First-principles data

rev-vdW-DF2 gives TaMoS2Te2 (space group P3m1) (at 1 gigapascals) an average volume per atom of 21.6 Å³/atom.